| Crystal | System | Method | Remark | Result |
|---|---|---|---|---|
| reaction Ru(acac)(CO)* → Ru(CO)* + acac* on Ru/Si-terminated CsCl-type RuSi(110) | acac: acetylacetonate | harmonic transition-state theory on rev-vdW-DF2 | this method missed its lab check on barriers | base-10 logarithm of the forward reaction rate constant in s⁻¹ at 200 °C 1.6; base-10 logarithm of the forward reaction rate constant in s⁻¹ at 300 °C 3.8; base-10 logarithm of the forward reaction rate constant in s⁻¹ at 400 °C 5.3; log10 kb (s⁻¹ per site, unit coverages) at 300 °C 11.9 |
| *CH3CCH2 → *CH2CCH2 + *H on theta-CuAl2(001) (Al-terminated) | - | harmonic transition-state theory on rev-vdW-DF2 | this method missed its lab check on barriers | base-10 logarithm of the forward reaction rate constant in s⁻¹ at 200 °C -1.7; base-10 logarithm of the forward reaction rate constant in s⁻¹ at 300 °C 0.9; base-10 logarithm of the forward reaction rate constant in s⁻¹ at 400 °C 2.7; log10 kb (s⁻¹ per site, unit coverages) at 300 °C 4.2 |
| Cl loss from adsorbed MoO2Cl2 to give MoO2Cl* and Cl* on β-Mo2N(001) with Mo/N termination | - | harmonic transition-state theory on r2SCAN+rVV10//rev-vdW-DF2 | the same calculation in rev-vdW-DF2 missed its lab check on barriers; it probably has a faster way to split | base-10 logarithm of the forward reaction rate constant in s⁻¹ at 200 °C 9.1; base-10 logarithm of the forward reaction rate constant in s⁻¹ at 300 °C 9.7; base-10 logarithm of the forward reaction rate constant in s⁻¹ at 400 °C 10.2; log10 kb (s⁻¹ per site, unit coverages) at 300 °C 12.4; log10 of the probability of reaction per surface impingement from the gas at 300 °C 0.0 |
| hydrogen loss from adsorbed CHCHCHC (CHCHCHC* → CCHCHC* + H*) on the Si/Ti-terminated C54-TiSi2(131) slab with bulk axes a < b < c | - | harmonic transition-state theory on rev-vdW-DF2 | this method missed its lab check on barriers | base-10 logarithm of the forward reaction rate constant in s⁻¹ at 200 °C 3.7; base-10 logarithm of the forward reaction rate constant in s⁻¹ at 300 °C 5.4; base-10 logarithm of the forward reaction rate constant in s⁻¹ at 400 °C 6.5; log10 kb (s⁻¹ per site, unit coverages) at 300 °C 8.9 |
| CH3C(CH2)N* + O* → CH3C(CH)N* + OH* on Mo(111) | - | harmonic transition-state theory on rev-vdW-DF2 | this method missed its lab check on barriers | log10 of the forward reaction rate per site in s⁻¹ at unit coverages and 200 °C 4.5; log10 of the forward reaction rate per site in s⁻¹ at unit coverages and 300 °C 6.0; log10 of the forward reaction rate per site in s⁻¹ at unit coverages and 400 °C 7.0; log10 kb (s⁻¹ per site, unit coverages) at 300 °C 5.5 |
| the reaction Al(CH3)3I* → Al(CH3)3* + I* on Al-terminated Al3Ta(110) | - | harmonic transition-state theory on r2SCAN+rVV10//rev-vdW-DF2 | the same calculation in rev-vdW-DF2 missed its lab check on barriers; only an estimate, as no saddle converged | base-10 logarithm of the forward reaction rate constant in s⁻¹ at 200 °C 10.9; base-10 logarithm of the forward reaction rate constant in s⁻¹ at 300 °C 11.4; base-10 logarithm of the forward reaction rate constant in s⁻¹ at 400 °C 11.7; log10 kb (s⁻¹ per site, unit coverages) at 300 °C 6.6 |
| reaction IrCp(CO)2* → Ir(cyclo[CCHCHCHCH])(CO)2* + H* on Ir(211) | - | harmonic transition-state theory on optB88-vdW//rev-vdW-DF2 | the same calculation in rev-vdW-DF2 missed its lab check on barriers; a pose with a barely broken bond is lower; it probably has a faster way to split | base-10 logarithm of the forward reaction rate constant in s⁻¹ at 200 °C 7.7; base-10 logarithm of the forward reaction rate constant in s⁻¹ at 300 °C 8.8; base-10 logarithm of the forward reaction rate constant in s⁻¹ at 400 °C 9.6 |
| SiFCH3(ads) → CH3(ads) + SiF(ads) on NiSi2(111) with Si termination | - | harmonic transition-state theory on RPBE//rev-vdW-DF2 | - | base-10 logarithm of the forward reaction rate constant in s⁻¹ at 200 °C -1.3; base-10 logarithm of the forward reaction rate constant in s⁻¹ at 300 °C 1.1; base-10 logarithm of the forward reaction rate constant in s⁻¹ at 400 °C 2.8; log10 kb (s⁻¹ per site, unit coverages) at 300 °C 0.5 |
| reaction between adsorbed cyclo[C(C(CH3)2)CHCHC(CH3)CHCH] and adsorbed O that yields adsorbed cyclo[C(C(CH2)(CH3))CHCHC(CH3)CHCH] and OH on Ru(10-11) | - | harmonic transition-state theory on optB88-vdW//rev-vdW-DF2 | the same calculation in rev-vdW-DF2 missed its lab check on barriers | log10 of the forward reaction rate per site in s⁻¹ at unit coverages and 200 °C 0.4; log10 of the forward reaction rate per site in s⁻¹ at unit coverages and 300 °C 2.5; log10 of the forward reaction rate per site in s⁻¹ at unit coverages and 400 °C 4.0; log10 kb (s⁻¹ per site, unit coverages) at 300 °C 2.7 |
| Rh(C2H5)(PF3)2* dissociation into Rh(PF3)2* and C2H5* on the Al/Rh-terminated RhAl(110) surface | - | harmonic transition-state theory on RPBE//rev-vdW-DF2 | - | base-10 logarithm of the forward reaction rate constant in s⁻¹ at 200 °C 8.7; base-10 logarithm of the forward reaction rate constant in s⁻¹ at 300 °C 9.4; base-10 logarithm of the forward reaction rate constant in s⁻¹ at 400 °C 9.9; log10 kb (s⁻¹ per site, unit coverages) at 300 °C 3.7 |
| the reaction CH3C(O)O* → CH2C(O)O* + H* on Ni(111) | - | harmonic transition-state theory on optB88-vdW//rev-vdW-DF2 | the same calculation in rev-vdW-DF2 missed its lab check on barriers | base-10 logarithm of the forward reaction rate constant in s⁻¹ at 200 °C -0.4; base-10 logarithm of the forward reaction rate constant in s⁻¹ at 300 °C 1.8; base-10 logarithm of the forward reaction rate constant in s⁻¹ at 400 °C 3.3; log10 kb (s⁻¹ per site, unit coverages) at 300 °C 8.1 |
| Ti(C2H5)F3* → Ti(C2H4)F3* + H* step on the Al-terminated γ-TiAl(110) slab | - | harmonic transition-state theory on r2SCAN+rVV10//rev-vdW-DF2 | the same calculation in rev-vdW-DF2 missed its lab check on barriers; the barrier may be too low, as DFT didn't follow the whole path; the slab's lower magnetic state isn't used | base-10 logarithm of the forward reaction rate constant in s⁻¹ at 200 °C 5.7; base-10 logarithm of the forward reaction rate constant in s⁻¹ at 300 °C 7.0; base-10 logarithm of the forward reaction rate constant in s⁻¹ at 400 °C 7.9; log10 kb (s⁻¹ per site, unit coverages) at 300 °C 8.4 |
| reaction NiCp(NO)* → Ni(cyclo[CCHCHCHCH])(NO)* + H* on Al/Ni-terminated NiAl(110) | - | harmonic transition-state theory on rev-vdW-DF2 | this method missed its lab check on barriers | base-10 logarithm of the forward reaction rate constant in s⁻¹ at 200 °C -2.0; base-10 logarithm of the forward reaction rate constant in s⁻¹ at 300 °C 0.6; base-10 logarithm of the forward reaction rate constant in s⁻¹ at 400 °C 2.4; log10 kb (s⁻¹ per site, unit coverages) at 300 °C 5.8; log10 of the probability of reaction per surface impingement from the gas at 300 °C 0.0 |
| elementary step WCl2* + * → WCl* + Cl* on W(110) | - | harmonic transition-state theory on rev-vdW-DF2 | this method missed its lab check on barriers | base-10 logarithm of the forward reaction rate constant in s⁻¹ at 200 °C 5.3; base-10 logarithm of the forward reaction rate constant in s⁻¹ at 300 °C 6.7; base-10 logarithm of the forward reaction rate constant in s⁻¹ at 400 °C 7.7; log10 kb (s⁻¹ per site, unit coverages) at 300 °C 6.9 |
| SiFI(a) → SiI(a) + F(a) on CoSi(100)-Co/Si | - | harmonic transition-state theory on optB88-vdW//rev-vdW-DF2 | the same calculation in rev-vdW-DF2 missed its lab check on barriers | base-10 logarithm of the forward reaction rate constant in s⁻¹ at 200 °C 5.1; base-10 logarithm of the forward reaction rate constant in s⁻¹ at 300 °C 6.5; base-10 logarithm of the forward reaction rate constant in s⁻¹ at 400 °C 7.4; log10 kb (s⁻¹ per site, unit coverages) at 300 °C 7.3 |
| the reaction Al(C2H5)2Cl* → Al(C2H5)2* + Cl* on Al-terminated RuAl(100) | - | harmonic transition-state theory on r2SCAN+rVV10//rev-vdW-DF2 | the same calculation in rev-vdW-DF2 missed its lab check on barriers; the saddle has no imaginary mode on a rigid slab | base-10 logarithm of the forward reaction rate constant in s⁻¹ at 200 °C 6.3; base-10 logarithm of the forward reaction rate constant in s⁻¹ at 300 °C 7.5; base-10 logarithm of the forward reaction rate constant in s⁻¹ at 400 °C 8.4; log10 kb (s⁻¹ per site, unit coverages) at 300 °C 12.3; log10 of the probability of reaction per surface impingement from the gas at 300 °C 0.0 |
| the reaction CCHCHCCHC* → CHCCHCHC* + C* on Rh(111) precovered with 4.0 N per nm² | 1.01 nm² cell | harmonic transition-state theory on r2SCAN+rVV10//rev-vdW-DF2 | the same calculation in rev-vdW-DF2 missed its lab check on clean surfaces' barriers; the layer rearranges into a higher form than its reference, and a lower one may exist; the slab's lower magnetic state isn't used | base-10 logarithm of the forward reaction rate constant in s⁻¹ at 200 °C -3.3; base-10 logarithm of the forward reaction rate constant in s⁻¹ at 300 °C -0.3; base-10 logarithm of the forward reaction rate constant in s⁻¹ at 400 °C 1.8; log10 kb (s⁻¹ per site, unit coverages) at 300 °C 1.7 |
| reaction ZrBr4* → ZrBr3* + Br* on Si-terminated ZrSi2(021) (axes c < a < b) | - | harmonic transition-state theory on optB88-vdW//rev-vdW-DF2 | the same calculation in rev-vdW-DF2 missed its lab check on barriers | base-10 logarithm of the forward reaction rate constant in s⁻¹ at 200 °C 9.5; base-10 logarithm of the forward reaction rate constant in s⁻¹ at 300 °C 10.1; base-10 logarithm of the forward reaction rate constant in s⁻¹ at 400 °C 10.4; log10 kb (s⁻¹ per site, unit coverages) at 300 °C 3.1; log10 of the probability of reaction per surface impingement from the gas at 300 °C 0.0 |
| CH2NC(CH3)NC* + O* → CHNC(CH3)NC* + OH* on Co(0001) | - | harmonic transition-state theory on r2SCAN+rVV10//rev-vdW-DF2 | the same calculation in rev-vdW-DF2 missed its lab check on barriers; its magnetic state may differ from rev-vdW-DF2's | log10 of the forward reaction rate per site in s⁻¹ at unit coverages and 200 °C 3.7; log10 of the forward reaction rate per site in s⁻¹ at unit coverages and 300 °C 5.4; log10 of the forward reaction rate per site in s⁻¹ at unit coverages and 400 °C 6.6; log10 kb (s⁻¹ per site, unit coverages) at 300 °C 6.2 |
| reaction Ta(HCl)N* → TaN* + HCl* on N-terminated ε-TaN(10-11) | - | harmonic transition-state theory on rev-vdW-DF2 | this method missed its lab check on barriers; freeing the products takes more than this barrier; only an estimate, as no saddle converged; a reactant or product has no intact minimum | base-10 logarithm of the forward reaction rate constant in s⁻¹ at 200 °C 12.0; base-10 logarithm of the forward reaction rate constant in s⁻¹ at 300 °C 12.2; base-10 logarithm of the forward reaction rate constant in s⁻¹ at 400 °C 12.3 |
| SiH3SiH2(ads) → SiH3(ads) + SiH2(ads) on Mo3Si(110) with Si termination | - | harmonic transition-state theory on optB88-vdW//rev-vdW-DF2 | the same calculation in rev-vdW-DF2 missed its lab check on barriers; an adsorbate has partly split | base-10 logarithm of the forward reaction rate constant in s⁻¹ at 200 °C 8.8; base-10 logarithm of the forward reaction rate constant in s⁻¹ at 300 °C 9.6; base-10 logarithm of the forward reaction rate constant in s⁻¹ at 400 °C 10.1 |
| CH2C* + O* → CHC* + OH* on Cu(111) | - | harmonic transition-state theory on RPBE//rev-vdW-DF2 | - | log10 of the forward reaction rate per site in s⁻¹ at unit coverages and 200 °C 5.4; log10 of the forward reaction rate per site in s⁻¹ at unit coverages and 300 °C 6.7; log10 of the forward reaction rate per site in s⁻¹ at unit coverages and 400 °C 7.6; log10 kb (s⁻¹ per site, unit coverages) at 300 °C 5.9 |
| dissociation of adsorbed CCCC into adsorbed CCC and adsorbed C on the Si-terminated (112) surface of tetragonal WSi2 | - | harmonic transition-state theory on RPBE//rev-vdW-DF2 | the surface itself rearranges; the barrier may be too low, as DFT didn't follow the whole path; the barrier may be far too high, as the path may not begin at the reactant's lowest pose | base-10 logarithm of the forward reaction rate constant in s⁻¹ at 200 °C -1.5; base-10 logarithm of the forward reaction rate constant in s⁻¹ at 300 °C 1.2; base-10 logarithm of the forward reaction rate constant in s⁻¹ at 400 °C 3.2; log10 kb (s⁻¹ per site, unit coverages) at 300 °C 1.6 |
| surface decomposition of SiFCH3* to SiCH3* + F* on the Si termination of CoSi2(111) | - | harmonic transition-state theory on r2SCAN+rVV10//rev-vdW-DF2 | the same calculation in rev-vdW-DF2 missed its lab check on barriers | base-10 logarithm of the forward reaction rate constant in s⁻¹ at 200 °C 3.7; base-10 logarithm of the forward reaction rate constant in s⁻¹ at 300 °C 5.3; base-10 logarithm of the forward reaction rate constant in s⁻¹ at 400 °C 6.4; log10 kb (s⁻¹ per site, unit coverages) at 300 °C 4.9 |